Calculated properties

r2SCAN+rVV10 gives SrPbO3 in C2/m a hole eff. mass (directional harmonic avg.) of 1.758 m0.